M-phase (P21/c) Hf0.5Zr0.5O2 (010) film with 6 layers of metal ions and vacuum on both sides, Hf and Zr in alternate planes, at +3% biaxial strain, bare / LDA on r2SCAN+rVV10 geometries (remark: not checked against measurements) / absolute electrostatic potential energy difference between the vacuum regions on either side of the slab: 0.02 eV
free-standing HfO2 slab (parent phase: antipolar orthorhombic Pbca, orientation: (011), cation layers: 8), indexed on a 10.0 × 5.2 × 5.0 Å cell, with 6 H2O taken up on each face per 72 Å² cell / LDA on r2SCAN+rVV10 geometries (remark: not checked against measurements; some molecules are loosely bound and turn easily; sensitive to the arrangement of H) / absolute electrostatic potential energy difference between the vacuum regions on either side of the slab: 0.00 eV